Relaxed structures from a DFT study of O3 adsorbed on Ru(0001) precovered with 3.1 Me-amd per nm²

They can include metastable forms and reference structures, such as a clean host or a free molecule. Learned potentials proposed many of the starting structures, and made any amorphous part.

A slab (C20H45N10O3Ru100), relaxed in rev-vdW-DF2 with the first 50 atoms held:
178
Lattice="13.5531 0 0 -6.7765 11.7373 0 0 0 25" pbc="T T F"
Ru 0 1.565 6
Ru 2.711 1.565 6
Ru 5.421 1.565 6
Ru 8.132 1.565 6
Ru 10.842 1.565 6
Ru -1.355 3.912 6
Ru 1.355 3.912 6
Ru 4.066 3.912 6
Ru 6.777 3.912 6
Ru 9.487 3.912 6
Ru -2.711 6.26 6
Ru 0 6.26 6
Ru 2.711 6.26 6
Ru 5.421 6.26 6
Ru 8.132 6.26 6
Ru -4.066 8.607 6
Ru -1.355 8.607 6
Ru 1.355 8.607 6
Ru 4.066 8.607 6
Ru 6.776 8.607 6
Ru -5.421 10.955 6
Ru -2.711 10.955 6
Ru 0 10.955 6
Ru 2.711 10.955 6
Ru 5.421 10.955 6
Ru 1.355 0.782 8.138
Ru 4.066 0.782 8.138
Ru 6.777 0.782 8.138
Ru 9.487 0.782 8.138
Ru 12.198 0.782 8.138
Ru 0 3.13 8.138
Ru 2.711 3.13 8.138
Ru 5.421 3.13 8.138
Ru 8.132 3.13 8.138
Ru 10.843 3.13 8.138
Ru -1.355 5.477 8.138
Ru 1.355 5.477 8.138
Ru 4.066 5.477 8.138
Ru 6.777 5.477 8.138
Ru 9.487 5.477 8.138
Ru -2.711 7.825 8.138
Ru 0 7.825 8.138
Ru 2.711 7.825 8.138
Ru 5.421 7.825 8.138
Ru 8.132 7.825 8.138
Ru -4.066 10.172 8.138
Ru -1.355 10.172 8.138
Ru 1.355 10.172 8.138
Ru 4.066 10.172 8.138
Ru 6.777 10.172 8.138
Ru -4.075 8.616 10.247
Ru 0.004 1.558 10.256
Ru 2.713 1.566 10.283
Ru 5.417 1.557 10.263
Ru 8.13 1.58 10.286
Ru 10.833 1.574 10.268
Ru -1.346 3.908 10.257
Ru 1.361 3.912 10.282
Ru 4.054 3.915 10.277
Ru 6.789 3.899 10.286
Ru 9.477 3.899 10.276
Ru -2.72 6.258 10.254
Ru 0.011 6.253 10.266
Ru 2.704 6.258 10.268
Ru 5.414 6.266 10.279
Ru 8.122 6.269 10.253
Ru -1.364 8.636 10.276
Ru 1.354 8.608 10.26
Ru 4.069 8.605 10.265
Ru 6.763 8.607 10.283
Ru -2.719 10.948 10.296
Ru -5.416 10.953 10.286
Ru -0.004 10.962 10.3
Ru 2.702 10.956 10.268
Ru 5.411 10.953 10.265
Ru 1.351 0.783 12.319
Ru 4.054 0.776 12.317
Ru 12.215 0.795 12.29
Ru -0.008 3.101 12.296
Ru 5.376 3.141 12.301
Ru 9.431 5.444 12.313
Ru -1.35 5.54 12.329
Ru 4.075 5.488 12.315
Ru 6.732 5.488 12.296
Ru -2.649 7.772 12.344
Ru -0.042 7.784 12.338
Ru 2.702 7.809 12.289
Ru 8.164 7.83 12.35
Ru 4.044 10.186 12.297
Ru 9.526 0.793 12.372
Ru 6.805 0.852 12.365
Ru 2.7 3.132 12.422
Ru 10.898 3.168 12.377
Ru 1.392 5.458 12.419
Ru 5.4 7.827 12.404
Ru -4.094 10.13 12.409
Ru 1.349 10.138 12.361
Ru -1.319 10.245 12.445
Ru 6.715 10.195 12.386
Ru 8.147 3.151 12.552
O -1.378 7.015 13.76
N 8.874 4.567 14.214
O 8.629 8.14 14.242
N 7.341 1.776 14.274
O -4.224 9.399 14.257
H 5.509 2.858 14.408
N 10.99 3.635 14.442
H 6.839 5.131 14.377
N 1.278 9.925 14.424
N 9.494 0.927 14.453
N 2.46 3.206 14.511
N 1.515 5.328 14.514
N 5.48 7.98 14.495
H 3.364 10.018 14.506
N 6.5 10.079 14.471
N -1.002 10.322 14.547
H 0.402 0.312 14.622
H 11.567 0.792 14.602
H 3.374 1.339 14.639
H -0.675 2.76 14.679
H 4.237 6.301 14.664
H 0.963 7.334 14.662
C 10.043 4.406 14.933
H -2.897 11.113 14.907
C 8.386 1.316 15.041
C 6.193 2.256 15.047
C 7.792 5.224 14.955
H 2.706 8.453 14.986
C 2.525 9.54 15.049
H -0.746 4.481 15.138
H 7.985 6.291 15.142
C 6.078 8.995 15.134
C 0.146 9.96 15.131
C -1.299 3.531 15.169
C 1.946 4.248 15.173
C 10.687 0.742 15.267
C 2.881 2.061 15.306
C 1.079 6.464 15.319
C 4.871 6.933 15.31
C 7.089 11.154 15.264
H 5.598 1.418 15.439
C -2.107 10.598 15.46
H -5.451 10.889 15.612
H 2.03 1.534 15.776
H 0.087 6.304 15.782
H 5.613 6.271 15.792
H 3.945 11.5 15.77
H 6.482 2.921 15.879
H 7.587 4.71 15.913
H -2.556 9.679 15.871
H 10.79 1.53 16.028
H -3.564 6.272 15.961
H 3.597 2.339 16.102
H 1.808 6.711 16.111
H 4.223 7.345 16.107
H 2.603 9.852 16.106
H 6.465 11.433 16.134
H -1.444 3.224 16.222
C 10.217 5.217 16.191
H -1.789 11.245 16.301
C 8.273 1.306 16.547
H -2.312 5.168 16.57
C 6.29 8.927 16.631
C 0.129 9.552 16.592
C 1.849 4.19 16.685
H -0.771 8.954 16.792
H 7.259 1.042 16.87
H 0.999 8.946 16.858
H 7.28 9.325 16.888
H 8.971 0.584 16.986
H 8.505 2.299 16.973
H 1.604 3.177 17.026
H 9.533 4.895 16.992
H 6.238 7.898 17
H 1.083 4.869 17.072
H 2.811 4.467 17.154
H 5.538 9.521 17.18
H 0.099 10.421 17.269

A slab (C20H45N10O3Ru100), relaxed in rev-vdW-DF2 with the first 50 atoms held:
178
Lattice="13.5531 0 0 -6.7765 11.7373 0 0 0 25" pbc="T T F"
Ru 0 1.565 6
Ru 2.711 1.565 6
Ru 5.421 1.565 6
Ru 8.132 1.565 6
Ru 10.842 1.565 6
Ru -1.355 3.912 6
Ru 1.355 3.912 6
Ru 4.066 3.912 6
Ru 6.777 3.912 6
Ru 9.487 3.912 6
Ru -2.711 6.26 6
Ru 0 6.26 6
Ru 2.711 6.26 6
Ru 5.421 6.26 6
Ru 8.132 6.26 6
Ru -4.066 8.607 6
Ru -1.355 8.607 6
Ru 1.355 8.607 6
Ru 4.066 8.607 6
Ru 6.776 8.607 6
Ru -5.421 10.955 6
Ru -2.711 10.955 6
Ru 0 10.955 6
Ru 2.711 10.955 6
Ru 5.421 10.955 6
Ru 1.355 0.782 8.138
Ru 4.066 0.782 8.138
Ru 6.777 0.782 8.138
Ru 9.487 0.782 8.138
Ru 12.198 0.782 8.138
Ru 0 3.13 8.138
Ru 2.711 3.13 8.138
Ru 5.421 3.13 8.138
Ru 8.132 3.13 8.138
Ru 10.843 3.13 8.138
Ru -1.355 5.477 8.138
Ru 1.355 5.477 8.138
Ru 4.066 5.477 8.138
Ru 6.777 5.477 8.138
Ru 9.487 5.477 8.138
Ru -2.711 7.825 8.138
Ru 0 7.825 8.138
Ru 2.711 7.825 8.138
Ru 5.421 7.825 8.138
Ru 8.132 7.825 8.138
Ru -4.066 10.172 8.138
Ru -1.355 10.172 8.138
Ru 1.355 10.172 8.138
Ru 4.066 10.172 8.138
Ru 6.777 10.172 8.138
Ru 4.052 8.61 10.25
Ru 0.007 1.549 10.262
Ru 5.416 1.545 10.272
Ru 2.712 1.557 10.278
Ru 8.133 1.57 10.272
Ru 10.842 1.57 10.268
Ru -1.366 3.913 10.259
Ru 1.365 3.921 10.256
Ru 4.061 3.92 10.279
Ru 6.785 3.916 10.253
Ru 9.475 3.906 10.287
Ru 5.396 6.245 10.258
Ru -2.714 6.257 10.293
Ru -0.008 6.266 10.292
Ru 2.707 6.263 10.281
Ru 8.13 6.251 10.269
Ru -4.063 8.603 10.263
Ru -1.357 8.598 10.291
Ru 1.342 8.603 10.279
Ru 6.775 8.623 10.266
Ru -5.419 10.952 10.3
Ru -2.719 10.955 10.275
Ru 0.008 10.97 10.286
Ru 2.711 10.952 10.263
Ru 5.421 10.953 10.263
Ru 4.065 0.796 12.321
Ru 12.187 0.779 12.29
Ru 0.038 3.131 12.281
Ru 2.718 3.127 12.309
Ru 5.396 3.149 12.286
Ru 1.343 5.459 12.315
Ru 6.738 5.522 12.345
Ru 5.457 7.813 12.316
Ru 8.042 7.776 12.337
Ru 1.379 10.2 12.307
Ru 4.092 10.163 12.284
Ru 1.362 0.783 12.402
Ru 6.822 0.828 12.368
Ru 9.526 0.776 12.372
Ru 8.1 3.098 12.36
Ru 10.89 3.15 12.352
Ru -1.351 5.399 12.366
Ru 9.47 5.439 12.421
Ru 3.987 5.482 12.439
Ru -2.763 7.835 12.389
Ru -0.027 7.832 12.399
Ru 2.717 7.85 12.374
Ru -4.039 10.109 12.385
Ru -1.314 10.201 12.371
Ru 6.752 10.223 12.419
O 6.698 7.03 13.733
N 7.481 2.03 14.236
H -0.357 2.697 14.203
N -1.923 4.161 14.211
H 5.52 2.808 14.312
O -3.258 8.211 14.273
O -3.953 9.471 14.275
N 2.921 7.905 14.446
N -1.118 10.127 14.439
N 1.333 0.63 14.485
N 9.503 0.928 14.467
N 9.631 5.285 14.549
N 3.69 5.716 14.519
N -0.212 7.989 14.471
H 1.983 9.786 14.543
N 6.849 10.413 14.508
H 5.031 0.376 14.551
H 2.019 2.588 14.645
H 0.822 6.182 14.649
H 4.528 11.622 14.665
H 3.833 3.665 14.803
H 5.429 8.903 14.753
C -0.801 3.486 14.87
C 8.511 1.579 15.027
C 6.417 2.713 14.965
H 7.699 5.965 14.998
C 10.72 4.762 15.056
C 3.425 6.879 15.131
C -0.787 9.014 15.105
C -5.968 11.327 15.146
H 0 4.17 15.192
C 2.567 9.105 15.189
C -1.659 11.234 15.214
C 10.63 0.498 15.285
C 1.968 1.68 15.268
H 6.709 3.727 15.28
C 0.165 6.827 15.258
C 6.217 9.393 15.337
C 3.878 4.576 15.407
C 8.666 5.848 15.492
H -0.72 6.236 15.537
H 3.459 9.657 15.521
H 3.004 1.428 15.564
H 6.93 8.602 15.631
H -2.668 11.004 15.598
H 11.213 1.359 15.652
H -1.124 2.881 15.736
H 6.049 2.14 15.836
H 8.989 6.852 15.82
H 4.852 4.6 15.928
H 1.943 8.883 16.074
H -0.999 11.517 16.057
H 1.395 1.936 16.179
H 3.081 4.515 16.173
H 0.717 7.091 16.178
H 5.762 9.828 16.246
H 3.537 11.635 16.155
H 8.54 5.202 16.378
C 8.475 1.849 16.512
C -2.577 4.827 16.547
C 3.697 7.013 16.615
C -1.086 8.944 16.586
C -5.703 11.168 16.629
H 8.155 2.879 16.717
H -1.528 4.649 16.802
H -2.086 9.354 16.778
H -2.861 5.816 16.933
H 4.585 6.433 16.897
H 3.876 8.056 16.895
H -5.592 10.107 16.878
H -4.78 11.68 16.922
H 7.751 1.182 17.011
H 9.451 1.691 16.978
H -1.07 7.916 16.959
H 10.37 4.081 17.088
H 2.853 6.643 17.223
H -0.363 9.534 17.176
H -6.525 11.576 17.244

A slab (C20H45N10O3Ru100), relaxed in rev-vdW-DF2 with the first 50 atoms held:
178
Lattice="13.5531 0 0 -6.7765 11.7373 0 0 0 25" pbc="T T F"
Ru 0 1.565 6
Ru 2.711 1.565 6
Ru 5.421 1.565 6
Ru 8.132 1.565 6
Ru 10.842 1.565 6
Ru -1.355 3.912 6
Ru 1.355 3.912 6
Ru 4.066 3.912 6
Ru 6.777 3.912 6
Ru 9.487 3.912 6
Ru -2.711 6.26 6
Ru 0 6.26 6
Ru 2.711 6.26 6
Ru 5.421 6.26 6
Ru 8.132 6.26 6
Ru -4.066 8.607 6
Ru -1.355 8.607 6
Ru 1.355 8.607 6
Ru 4.066 8.607 6
Ru 6.776 8.607 6
Ru -5.421 10.955 6
Ru -2.711 10.955 6
Ru 0 10.955 6
Ru 2.711 10.955 6
Ru 5.421 10.955 6
Ru 1.355 0.782 8.138
Ru 4.066 0.782 8.138
Ru 6.777 0.782 8.138
Ru 9.487 0.782 8.138
Ru 12.198 0.782 8.138
Ru 0 3.13 8.138
Ru 2.711 3.13 8.138
Ru 5.421 3.13 8.138
Ru 8.132 3.13 8.138
Ru 10.843 3.13 8.138
Ru -1.355 5.477 8.138
Ru 1.355 5.477 8.138
Ru 4.066 5.477 8.138
Ru 6.777 5.477 8.138
Ru 9.487 5.477 8.138
Ru -2.711 7.825 8.138
Ru 0 7.825 8.138
Ru 2.711 7.825 8.138
Ru 5.421 7.825 8.138
Ru 8.132 7.825 8.138
Ru -4.066 10.172 8.138
Ru -1.355 10.172 8.138
Ru 1.355 10.172 8.138
Ru 4.066 10.172 8.138
Ru 6.777 10.172 8.138
Ru -4.059 8.615 10.248
Ru 0.004 1.555 10.271
Ru 2.704 1.563 10.286
Ru 5.415 1.556 10.259
Ru 8.134 1.567 10.27
Ru 10.844 1.572 10.303
Ru -1.354 3.895 10.274
Ru 1.36 3.91 10.278
Ru 4.056 3.911 10.281
Ru 6.765 3.909 10.256
Ru 9.482 3.905 10.268
Ru -2.707 6.272 10.251
Ru 0.008 6.267 10.279
Ru 2.714 6.256 10.267
Ru 5.408 6.252 10.264
Ru 8.137 6.264 10.253
Ru -1.343 8.605 10.283
Ru 1.352 8.605 10.266
Ru 4.066 8.61 10.263
Ru 6.782 8.636 10.276
Ru -5.418 10.949 10.301
Ru -2.716 10.95 10.286
Ru 0.01 10.953 10.268
Ru 2.72 10.961 10.278
Ru 5.426 10.964 10.309
Ru 1.369 0.772 12.325
Ru 4.067 0.777 12.319
Ru 6.76 0.797 12.296
Ru 0.035 3.132 12.31
Ru 5.426 3.102 12.295
Ru -1.306 5.474 12.289
Ru 1.344 5.48 12.315
Ru 6.77 5.541 12.326
Ru 9.535 5.451 12.316
Ru -2.741 7.825 12.35
Ru 2.717 7.809 12.289
Ru 5.463 7.775 12.334
Ru 8.066 7.781 12.345
Ru 1.376 10.18 12.3
Ru 9.466 0.792 12.381
Ru 12.168 0.851 12.408
Ru 2.719 3.126 12.424
Ru 8.08 3.17 12.368
Ru 10.792 3.192 12.379
Ru 4.027 5.456 12.411
Ru 0.025 7.827 12.402
Ru -4.025 10.122 12.416
Ru 4.074 10.128 12.366
Ru -1.29 10.19 12.388
Ru 6.739 10.234 12.457
O 6.805 7.019 13.762
N 10.154 4.495 14.192
O -3.17 8.13 14.247
H -1.347 5.017 14.324
O -3.845 9.399 14.265
N 11.797 1.39 14.428
N 8.005 3.645 14.431
N 4.14 9.902 14.424
N 9.526 0.897 14.461
H 0.057 2.452 14.5
N 3.02 3.178 14.51
N 3.897 5.33 14.503
N -0.044 7.969 14.49
H 2.055 10.047 14.499
N -1.045 10.075 14.469
H 5.085 0.317 14.62
H 7.44 0.902 14.56
H 4.374 7.354 14.633
N 6.433 10.22 14.558
H 2.234 1.25 14.655
H 6.088 2.839 14.671
H 1.182 6.275 14.653
C 8.985 4.378 14.916
C -2.292 5.12 14.919
H -5.231 11.007 14.964
C 10.66 1.162 15.105
H 6.224 4.553 15.143
H -2.46 6.185 15.141
H 2.68 8.517 15.125
C -0.629 8.989 15.132
C 2.883 9.599 15.081
C 5.272 9.899 15.133
C 8.304 0.801 15.243
C -0.641 1.936 15.191
C 6.743 3.583 15.163
C 3.503 4.239 15.167
C 2.667 2.016 15.316
C 4.302 6.484 15.297
C 0.555 6.912 15.301
C -1.616 11.159 15.263
C -6.009 10.434 15.479
H -2.633 10.908 15.611
H -0.055 1.151 15.694
H 5.308 6.363 15.742
H 3.547 1.559 15.804
H -0.195 6.258 15.781
H 8.006 9.488 15.804
H 1.413 11.568 15.757
H -0.956 2.683 15.939
H -2.067 4.574 15.856
H 8.224 1.6 15.995
H 9.081 6.236 15.954
H 1.927 2.257 16.1
H 3.577 6.708 16.099
H 1.207 7.314 16.099
H 2.82 10.014 16.103
H -0.987 11.428 16.132
H 6.881 3.26 16.212
C 8.852 5.182 16.185
H -6.323 11.002 16.373
C 10.653 1.242 16.618
H 7.84 5.138 16.595
C -0.833 8.924 16.63
C 5.257 9.5 16.597
C 3.607 4.186 16.678
H 4.38 8.893 16.841
H 6.152 8.907 16.829
H -1.812 9.341 16.895
H 9.94 0.524 17.043
H 11.641 1.031 17.041
H 10.348 2.247 16.963
H 3.947 3.198 17.013
H 9.559 4.85 16.961
H -0.798 7.893 16.997
H 2.622 4.364 17.146
H 4.305 4.931 17.07
H -0.063 9.501 17.173
H 5.259 10.374 17.268

A slab (C20H45N10O3Ru100), relaxed in rev-vdW-DF2 with the first 50 atoms held:
178
Lattice="13.5531 0 0 -6.7765 11.7373 0 0 0 25" pbc="T T F"
Ru 0 1.565 6
Ru 2.711 1.565 6
Ru 5.421 1.565 6
Ru 8.132 1.565 6
Ru 10.842 1.565 6
Ru -1.355 3.912 6
Ru 1.355 3.912 6
Ru 4.066 3.912 6
Ru 6.777 3.912 6
Ru 9.487 3.912 6
Ru -2.711 6.26 6
Ru 0 6.26 6
Ru 2.711 6.26 6
Ru 5.421 6.26 6
Ru 8.132 6.26 6
Ru -4.066 8.607 6
Ru -1.355 8.607 6
Ru 1.355 8.607 6
Ru 4.066 8.607 6
Ru 6.776 8.607 6
Ru -5.421 10.955 6
Ru -2.711 10.955 6
Ru 0 10.955 6
Ru 2.711 10.955 6
Ru 5.421 10.955 6
Ru 1.355 0.782 8.138
Ru 4.066 0.782 8.138
Ru 6.777 0.782 8.138
Ru 9.487 0.782 8.138
Ru 12.198 0.782 8.138
Ru 0 3.13 8.138
Ru 2.711 3.13 8.138
Ru 5.421 3.13 8.138
Ru 8.132 3.13 8.138
Ru 10.843 3.13 8.138
Ru -1.355 5.477 8.138
Ru 1.355 5.477 8.138
Ru 4.066 5.477 8.138
Ru 6.777 5.477 8.138
Ru 9.487 5.477 8.138
Ru -2.711 7.825 8.138
Ru 0 7.825 8.138
Ru 2.711 7.825 8.138
Ru 5.421 7.825 8.138
Ru 8.132 7.825 8.138
Ru -4.066 10.172 8.138
Ru -1.355 10.172 8.138
Ru 1.355 10.172 8.138
Ru 4.066 10.172 8.138
Ru 6.777 10.172 8.138
Ru 2.691 1.567 10.248
Ru -4.085 8.613 10.247
Ru 10.833 1.547 10.275
Ru -0.016 1.561 10.255
Ru 5.425 1.573 10.273
Ru 8.134 1.556 10.274
Ru -1.35 3.913 10.261
Ru 1.341 3.912 10.273
Ru 4.069 3.916 10.261
Ru 6.786 3.924 10.321
Ru 9.48 3.923 10.274
Ru -2.711 6.258 10.274
Ru 0.009 6.261 10.274
Ru 2.715 6.265 10.296
Ru 5.432 6.251 10.294
Ru 8.137 6.266 10.317
Ru -1.354 8.621 10.26
Ru 1.359 8.608 10.269
Ru 4.069 8.606 10.266
Ru 6.792 8.599 10.278
Ru -2.715 10.946 10.26
Ru 2.699 10.946 10.281
Ru -5.424 10.952 10.268
Ru 0.006 10.967 10.277
Ru 5.412 10.963 10.274
Ru 3.995 0.726 12.313
Ru 1.401 0.767 12.331
Ru 12.192 0.778 12.303
Ru 5.382 3.142 12.344
Ru 8.178 3.076 12.347
Ru 10.879 3.121 12.287
Ru 2.722 3.157 12.318
Ru -1.352 5.502 12.31
Ru 4.06 5.462 12.347
Ru -0.03 7.831 12.295
Ru 5.437 7.813 12.312
Ru -2.663 7.853 12.281
Ru -1.349 10.155 12.306
Ru 4.076 10.184 12.313
Ru 6.723 0.828 12.38
Ru 9.448 0.79 12.379
Ru 0.027 3.091 12.378
Ru 1.294 5.487 12.383
Ru 9.528 5.48 12.382
Ru 2.739 7.882 12.386
Ru 8.173 7.896 12.374
Ru 1.314 10.137 12.399
Ru 6.704 10.164 12.387
Ru 6.86 5.491 12.461
Ru -4.089 10.192 12.524
O 2.707 0.076 13.773
O 3.864 3.904 13.851
N 8.948 1.802 14.257
H 10.933 2.579 14.342
N -4.75 9.01 14.269
N 0.383 3.074 14.438
N 0.753 5.354 14.413
H -2.89 7.983 14.389
N 3.009 8.408 14.427
N 6.71 1.194 14.46
N 9.602 5.465 14.459
H -1.917 5.95 14.474
N 1.171 9.802 14.471
N 6.741 10.051 14.477
H -0.022 1.04 14.555
N 7.282 5.391 14.558
H 0.446 7.411 14.566
H 4.973 7.653 14.595
H -0.832 10.413 14.56
H 4.709 0.597 14.71
H 4.739 10.616 14.693
H 5.218 5.34 14.814
C 7.844 1.532 15.035
C 10.141 2.182 15.016
C -3.575 8.576 15.029
C 0.683 4.192 15.089
C 4 7.621 15.136
C 2.163 9.175 15.116
C 7.83 9.592 15.053
C 5.462 1.199 15.233
C 0.354 1.84 15.209
O 3.502 3.857 15.189
C 8.469 5.391 15.169
C -2.674 5.512 15.155
C 0.657 6.553 15.226
H 3.686 6.563 15.169
C -0.032 10.076 15.245
H 5.05 2.218 15.335
C 5.633 10.478 15.324
H -2.298 4.517 15.448
C 6.114 5.261 15.421
H -2.99 9.436 15.399
H 10.607 1.31 15.513
H 1.363 1.538 15.546
H 9.935 2.961 15.764
H 1.593 6.761 15.765
H -0.401 9.169 15.76
H 5.83 11.44 15.825
H 6.061 4.276 15.918
H -3.85 7.924 15.873
H -0.164 6.491 15.965
H 0.096 10.871 15.994
H -0.319 1.922 16.084
H -2.689 6.156 16.052
H 5.408 9.727 16.097
H 5.571 0.77 16.242
H 6.075 6.049 16.196
H 4.193 7.955 16.167
C 7.983 1.639 16.534
C -5.515 9.707 16.543
C 0.881 4.164 16.585
C 2.296 9.334 16.617
C 8.54 5.341 16.684
H -4.507 10.084 16.761
H 8.862 1.071 16.875
H 8.132 2.681 16.851
H 1.444 3.267 16.866
H 1.456 5.03 16.927
H 3.33 9.59 16.885
H 9.474 4.886 17.034
H 7.933 8.731 17.047
H 1.651 10.137 16.988
H 7.32 10.397 16.994
H 7.103 1.262 17.06
H -0.085 4.15 17.122
H 7.703 4.782 17.114
H 8.492 6.359 17.11
H 2.036 8.412 17.163

A slab (C20H45N10O3Ru100), relaxed in rev-vdW-DF2 with the first 50 atoms held:
178
Lattice="13.5531 0 0 -6.7765 11.7373 0 0 0 25" pbc="T T F"
Ru 0 1.565 6
Ru 2.711 1.565 6
Ru 5.421 1.565 6
Ru 8.132 1.565 6
Ru 10.842 1.565 6
Ru -1.355 3.912 6
Ru 1.355 3.912 6
Ru 4.066 3.912 6
Ru 6.777 3.912 6
Ru 9.487 3.912 6
Ru -2.711 6.26 6
Ru 0 6.26 6
Ru 2.711 6.26 6
Ru 5.421 6.26 6
Ru 8.132 6.26 6
Ru -4.066 8.607 6
Ru -1.355 8.607 6
Ru 1.355 8.607 6
Ru 4.066 8.607 6
Ru 6.776 8.607 6
Ru -5.421 10.955 6
Ru -2.711 10.955 6
Ru 0 10.955 6
Ru 2.711 10.955 6
Ru 5.421 10.955 6
Ru 1.355 0.782 8.138
Ru 4.066 0.782 8.138
Ru 6.777 0.782 8.138
Ru 9.487 0.782 8.138
Ru 12.198 0.782 8.138
Ru 0 3.13 8.138
Ru 2.711 3.13 8.138
Ru 5.421 3.13 8.138
Ru 8.132 3.13 8.138
Ru 10.843 3.13 8.138
Ru -1.355 5.477 8.138
Ru 1.355 5.477 8.138
Ru 4.066 5.477 8.138
Ru 6.777 5.477 8.138
Ru 9.487 5.477 8.138
Ru -2.711 7.825 8.138
Ru 0 7.825 8.138
Ru 2.711 7.825 8.138
Ru 5.421 7.825 8.138
Ru 8.132 7.825 8.138
Ru -4.066 10.172 8.138
Ru -1.355 10.172 8.138
Ru 1.355 10.172 8.138
Ru 4.066 10.172 8.138
Ru 6.777 10.172 8.138
Ru 0.001 1.556 10.264
Ru 2.714 1.572 10.29
Ru 5.418 1.567 10.284
Ru 8.133 1.564 10.265
Ru 10.839 1.56 10.271
Ru -1.362 3.902 10.266
Ru 1.35 3.912 10.271
Ru 4.069 3.895 10.276
Ru 6.771 3.916 10.277
Ru 9.488 3.91 10.269
Ru -2.729 6.273 10.268
Ru 0.009 6.262 10.268
Ru 2.697 6.263 10.267
Ru 5.429 6.263 10.271
Ru 8.133 6.266 10.275
Ru -4.068 8.605 10.298
Ru -1.363 8.605 10.276
Ru 1.348 8.599 10.266
Ru 4.068 8.607 10.271
Ru 6.778 8.606 10.283
Ru 5.416 10.95 10.276
Ru -5.421 10.953 10.276
Ru -2.712 10.964 10.286
Ru 0 10.955 10.267
Ru 2.718 10.955 10.281
Ru 1.349 0.783 12.308
Ru 6.805 0.776 12.303
Ru 12.21 0.792 12.303
Ru 8.156 3.148 12.308
Ru 10.811 3.138 12.31
Ru -1.385 5.442 12.287
Ru 9.477 5.449 12.319
Ru 4.095 5.504 12.3
Ru 6.788 5.474 12.316
Ru 2.684 7.803 12.306
Ru 5.395 7.8 12.317
Ru 1.349 10.144 12.299
Ru -4.057 10.197 12.32
Ru 4.063 0.82 12.415
Ru 9.49 0.766 12.42
Ru -0.027 3.11 12.387
Ru 5.442 3.119 12.401
Ru 2.639 3.174 12.367
Ru 1.381 5.453 12.367
Ru -2.659 7.831 12.387
Ru -0.025 7.807 12.371
Ru 8.12 7.832 12.416
Ru -1.327 10.172 12.38
Ru 4.03 10.16 12.381
Ru 6.797 10.168 12.39
N 2.05 4.402 14.197
N -1.369 7.711 14.22
H 4.019 5.295 14.283
H -1.683 5.587 14.281
N -1.035 9.995 14.449
N 3.69 10.127 14.433
N 9.582 0.54 14.508
N 4 1.129 14.496
N 5.469 2.932 14.485
N 0.042 3.279 14.471
N 7.972 8.001 14.498
N 6.949 10.087 14.465
H 12.498 0.035 14.556
H 6.38 0.252 14.575
H 7.08 4.259 14.611
H 4.753 8.31 14.561
H -4.044 11.203 14.626
H 11.813 2.218 14.691
H 9.125 2.568 14.726
H 8.736 6.057 14.67
C 3.114 5.109 14.92
C -1.371 6.435 14.943
C 1.044 3.934 15.018
C -1.054 8.8 15.004
C 7.519 9.084 15.145
C 3.154 11.139 15.128
C 4.674 2.085 15.152
C 4.067 8.923 15.174
C -0.409 11.079 15.199
C 6.439 11.236 15.2
C 3.164 0.235 15.288
C 9.121 1.651 15.337
C -1.058 2.818 15.312
C 6.293 3.856 15.269
H 2.79 6.08 15.316
C 8.489 6.911 15.322
H -0.385 6.196 15.367
H 3.193 8.295 15.426
H 0.459 0.214 15.464
H 0.631 10.825 15.453
H 8.087 1.499 15.697
H -1.641 3.663 15.723
H 5.718 4.713 15.665
H -2.137 6.414 15.74
H 2.323 0.774 15.762
H 3.515 4.516 15.754
H -4.137 7.199 15.852
H 6.794 3.357 16.116
H 7.748 6.571 16.068
H 4.595 9.15 16.113
H 5.899 10.951 16.118
H -0.952 11.321 16.128
H -3.05 11.448 16.082
H 9.773 1.825 16.211
H -0.71 2.192 16.152
C -0.648 8.592 16.437
C 1.12 4.188 16.501
H 0.387 8.204 16.5
C 7.653 9.148 16.65
C 2.947 10.975 16.62
C 4.573 2.189 16.66
H 1.487 5.201 16.732
H -1.293 7.862 16.943
H 2.621 9.954 16.863
H 3.599 1.845 17.023
H 4.723 3.217 17.009
H 1.829 3.487 16.975
H 0.147 4.051 16.985
H -4.92 8.767 16.968
H -0.682 9.523 17.01
H 7.556 10.169 17.031
H 2.2 11.674 17.01
H 6.885 8.521 17.136
H 5.34 1.564 17.15
H 3.885 11.152 17.175
O 4.487 6.62 17.312
O 2.309 7.269 17.376
O 3.54 7.325 17.937
